HfO<sub>4</sub>Zr [No. 7], +2% equibiaxial strain in (100) by r2SCAN -> harmonic mean of the directional hole effective masses 1.520 m_0
Ge<sub>5</sub>O<sub>3</sub>Se<sub>3</sub>Sn, nanosheet by PBEsol -> harmonic mean of the directional hole effective masses 0.734 m_0
Al<sub>5</sub>As<sub>4</sub>InP<sub>2</sub> [No. 25], +1.2% equibiaxial strain in (010) by r2SCAN -> harmonic mean of the directional hole effective masses 0.274 m_0
Al<sub>8</sub>SSe<sub>5</sub>Te<sub>2</sub> [No. 6], uniaxially strained by +4.5% along [100], zero transverse strain by PBE+D3(BJ) -> harmonic mean of the directional hole effective masses 0.406 m_0, total energy per atom referenced to zero strain 12.94 meV/atom, uniaxial normal stress (compression negative) 3.518 GPa
rock-salt LiCl [Fm-3m], +3% biaxial strain in the (110) plane by PBE (remark: doubtful) -> harmonic mean of the directional hole effective masses 1.161 m_0
MoTe<sub>4</sub>W [No. 12], under uniaxial strain of -1% in the [010] direction by rVV10 (remark: doubtful) -> harmonic mean of the directional hole effective masses 1.504 m_0
MgO<sub>3</sub>Si [No. 12], under uniaxial strain of +1.5% in the [010] direction by PBEsol -> harmonic mean of the directional hole effective masses 2.598 m_0, total energy per atom referenced to zero strain 2.082 meV/atom, uniaxial normal stress (compression negative) 4.355 GPa
GeO<sub>4</sub>Zr [No. 115], under 6 GPa pressure by LDA (remark: doubtful) -> harmonic mean of the directional hole effective masses 1.456 m_0
O<sub>2</sub>PbSn, nanosheet by MS2 -> harmonic mean of the directional hole effective masses 3.849 m_0
In<sub>4</sub>SSe<sub>3</sub> [No. 160], -0.8% equibiaxial strain in (0001) by r2SCAN+D3(BJ) -> harmonic mean of the directional hole effective masses 0.204 m_0
Mg<sub>5</sub>O<sub>6</sub>Zn [No. 157], sheared by +2.25% between the [11-20] and [0001] axes by PBEsol -> harmonic mean of the directional hole effective masses 1.032 m_0
inverse spinel MgGa2O4 [Imma], +0.75% uniaxial strain along [001] by PBE (remark: doubtful: the differences between the cells may be largely numerical noise or rounding) -> harmonic mean of the directional hole effective masses 0.866 m_0
scheelite-type GeHfO<sub>4</sub>, sheared by +6.75% between the [100] and [001] axes by r2SCAN (remark: doubtful) -> harmonic mean of the directional hole effective masses 1.234 m_0
Bi<sub>2</sub>InO<sub>6</sub>Sc [No. 146], sheared by +6.75% between the [0001] and [11-20] axes by PBE (remark: doubtful) -> harmonic mean of the directional hole effective masses 3.914 m_0
Br<sub>2</sub>NbSe<sub>2</sub> [No. 12] by PBE+D3(BJ) -> harmonic mean of the directional hole effective masses 1.671 m_0
CdZnCl4, sheet by PBEsol+D3(BJ) (remark: doubtful) -> harmonic mean of the directional hole effective masses 1.061 m_0
Al<sub>3</sub>GaIn<sub>2</sub>N<sub>6</sub> [No. 8], -2.4% equibiaxial strain in (001) by PBE+D4 (remark: doubtful) -> harmonic mean of the directional hole effective masses 1.066 m_0
Li<sub>3</sub>NbS<sub>4</sub> [No. 215], +0.75% equibiaxial strain in (001) by optB88-vdW (remark: doubtful) -> harmonic mean of the directional hole effective masses 2.029 m_0
Ga<sub>4</sub>SeTe<sub>3</sub> [No. 156], under uniaxial strain of +3% in the [0001] direction by r2SCAN+D3(BJ) -> harmonic mean of the directional hole effective masses 0.333 m_0
MoSSe [No. 187], +1% equibiaxial strain in (0001) by PBE+D3(BJ) -> harmonic mean of the directional hole effective masses 0.722 m_0, total energy per atom referenced to zero strain 2.632 meV/atom, average in-plane normal stress (+ tensile, − compressive) 2.426 GPa
GeO<sub>8</sub>Si<sub>3</sub> [No. 12], +3% equibiaxial strain in (100) by PBE -> harmonic mean of the directional hole effective masses 1.387 m_0, average in-plane normal stress (+ tensile, − compressive) 14.85 GPa
In<sub>2</sub>N<sub>3</sub>Sc [No. 36] by PBEsol (remark: doubtful) -> harmonic mean of the directional hole effective masses 3.617 m_0
PbSiO3 [Pm-3m], -1.6% biaxial strain in the (111) plane by PBE -> harmonic mean of the directional hole effective masses 0.481 m_0, total energy per atom referenced to zero strain 9.466 meV/atom, average in-plane normal stress (+ tensile, − compressive) -8.842 GPa
PtS<sub>2</sub>Se<sub>2</sub>Sn, nanosheet, +0.8% in-plane biaxial strain by PBE -> harmonic mean of the directional hole effective masses 0.410 m_0, total energy per atom referenced to zero strain 1.253 meV/atom, mean in-plane stress (σ<sub>xx</sub> + σ<sub>yy</sub>)/2 (negative in compression) 0.715 N/m